Cu2CdGeTe4 [I-42m], interstitial O by r²SCAN+rVV10, against HSE06's band edges -> acceptor transition level relative to the valence band maximum 0.29 eV, energy separation between the deepest defect level and the nearest band edge 0.29 eV